Calculated properties

Task: estimate the r2SCAN with spin–orbit coupling result for Ca3O4Zn (space group Cmmm).
Answer: valence-band spin splitting 0.00 meV, valence-band spin-splitting coefficient α 0.00 eV Å, conduction-band spin splitting 0.00 meV and spin-splitting coefficient α_CB 0.00 eV Å

Task: estimate the r2SCAN with spin–orbit coupling result for C9H9ClO (space group Fdd2).
Answer: valence-band spin splitting 0.00 meV and conduction-band spin splitting 0.00 meV

Q: What does r2SCAN with spin–orbit coupling give for AgCaSe2TeY (space group Cmcm)?
A: The valence-band spin splitting is 0.00 meV, the valence-band spin-splitting coefficient α is 0.00 eV Å, the conduction-band spin splitting is 0.00 meV and the spin-splitting coefficient α_CB is 0.00 eV Å.

Task: estimate the r2SCAN with spin–orbit coupling result for Nb4P2S21 (space group C2).
Answer: valence-band spin splitting 0.00 meV and conduction-band spin splitting 0.00 meV